Computed values

the reaction Ru(cyclo[CCHCHCHCHCH])* → Ru* + cyclo[CCHCHCHCHCH]* on Ru/Si-terminated CsCl-type RuSi(110)
functional: optB88-vdW//rev-vdW-DF2
remark: the same calculation in rev-vdW-DF2 missed its lab check
intrinsic activation energy of the surface step, from the adsorbed reactant: 1.05 eV

the reaction AlH3Cl* → AlH2Cl* + H* on Mo(110)
functional: rev-vdW-DF2
remark: this method missed its lab check; a bond is so stretched that an adsorbate may be little more than its pieces; the program warned about an electronic state; the barrier may be too low, as DFT didn't follow the whole path
intrinsic activation energy of the surface step, from the adsorbed reactant: 0.41 eV

reaction Ru(CH2CHCHCH2)(PhEt)* → Ru(cyclo[C(CHCH3)CHCHCHCHCH])(CH2CHCHCH2)* + H* on Ru(0001) precovered with 3.8 NH per nm², 1.59 nm² cell, PhEt: ethylbenzene
functional: rev-vdW-DF2
remark: this method missed its lab check on clean surfaces' barriers
intrinsic activation energy of the surface step, from the adsorbed reactant: 0.07 eV
transition-state energy referenced to the vapor-phase reactant: -2.04 eV
ETS(covered) − ETS(clean), both relative to the gas phase: 0.89 eV

reaction AlH3(N(CH3)3)* → AlH2(N(CH3)3)* + H* on Al-terminated θ-CuAl2(001) precovered with 1.1 dmap per nm², 1.83 nm² cell, dmap: 1-dimethylamino-2-propoxide
functional: optB88-vdW//rev-vdW-DF2
remark: the same calculation in rev-vdW-DF2 missed its lab check on clean surfaces' barriers; the surface itself rearranges
intrinsic activation energy of the surface step, from the adsorbed reactant: 0.49 eV
transition-state energy referenced to the vapor-phase reactant: -1.14 eV

surface reaction CHOH_ads → COH_ads + H_ads on Ti5Si3(0001), Si/Ti termination
functional: r2SCAN+rVV10//rev-vdW-DF2
remark: the same calculation in rev-vdW-DF2 missed its lab check; run without spin, with rev-vdW-DF2's change with spin added; the program warned about an electronic state; the saddle is mainly another motion than the bond's breaking
intrinsic activation energy of the surface step, from the adsorbed reactant: 0.92 eV

surface step AlH(N(CH3)2)* → AlH* + N(CH3)2* on the Al/Rh-terminated RhAl(110) surface
functional: r2SCAN+rVV10//rev-vdW-DF2
remark: the same calculation in rev-vdW-DF2 missed its lab check
intrinsic activation energy of the surface step, from the adsorbed reactant: 1.03 eV

the reaction CpH* → (Cp)* + H* on Mo/N-terminated β-Mo2N(001)
functional: r2SCAN+rVV10//rev-vdW-DF2
remark: the same calculation in rev-vdW-DF2 missed its lab check
intrinsic activation energy of the surface step, from the adsorbed reactant: 1.24 eV
transition-state energy referenced to the vapor-phase reactant: -1.76 eV

decomposition of SiH3Cl* to SiH2Cl* + H* over silicon-terminated tetragonal MoSi2(112) with preadsorbed oxygen (12.1 atoms/nm²), 1.24 nm² of surface per periodic cell
functional: r2SCAN+rVV10//rev-vdW-DF2
remark: the same calculation in rev-vdW-DF2 missed its lab check on clean surfaces' barriers; the surface itself rearranges; the layer has a lower arrangement that the search missed; may include a further rebuilding of the surface
intrinsic activation energy of the surface step, from the adsorbed reactant: 1.55 eV
ETS − E(separately adsorbed products): 1.89 eV

surface reaction CH3C(CH3)N_ads → CH3C(CH2)N_ads + H_ads on NiSi(111), Ni/Si termination
functional: optB88-vdW//rev-vdW-DF2
remark: the same calculation in rev-vdW-DF2 missed its lab check
intrinsic activation energy of the surface step, from the adsorbed reactant: 0.94 eV

CH3CNCH3(ads) → CH3NCCH2(ads) + H(ads) on the Cu(111) surface
functional: RPBE//rev-vdW-DF2
intrinsic activation energy of the surface step, from the adsorbed reactant: 1.76 eV

Sc(CH3)I2(ads) → ScI2(ads) + CH3(ads) on mixed-terminated (Al/Sc) Al3Sc(111)
functional: rev-vdW-DF2
remark: this method missed its lab check
intrinsic activation energy of the surface step, from the adsorbed reactant: 0.59 eV

cleavage of hydrogen from surface-bound CH3CCH3, with CH3CCH2 and H both staying adsorbed, on Al3Ti(110) terminated by aluminum
functional: rev-vdW-DF2
remark: this method missed its lab check
intrinsic activation energy of the surface step, from the adsorbed reactant: 1.22 eV

H loss from Ta(NH)I2* to give TaNI2* and H* on the N-terminated (10-11) facet of epsilon-TaN
functional: optB88-vdW//rev-vdW-DF2
remark: the same calculation in rev-vdW-DF2 missed its lab check
intrinsic activation energy of the surface step, from the adsorbed reactant: 1.08 eV

the reaction cyclo[CH2CH2CH2CH2CH]* → cyclo[CH2CH2CH2CHCH]* + H* on Ir(211)
functional: rev-vdW-DF2
remark: this method missed its lab check
intrinsic activation energy of the surface step, from the adsorbed reactant: 0.02 eV

reaction Co(tmeda)* → Co(CH3N(CH3)CH2CHN(CH3)CH3)* + H* on Al/Co-terminated CoAl(110), tmeda: tetramethylethylenediamine
functional: r2SCAN+rVV10//rev-vdW-DF2
remark: the same calculation in rev-vdW-DF2 missed its lab check; the energy of spin polarization is rev-vdW-DF2's; may be too high, as its change with spin is borrowed; the barrier may be too low, as DFT didn't follow the whole path; the slab's lower magnetic state isn't used
intrinsic activation energy of the surface step, from the adsorbed reactant: 1.10 eV

reaction CH3NH* → CH3* + NH* on Si-terminated MnP-type RhSi(011) (axes b < a < c)
functional: RPBE//rev-vdW-DF2
intrinsic activation energy of the surface step, from the adsorbed reactant: 2.97 eV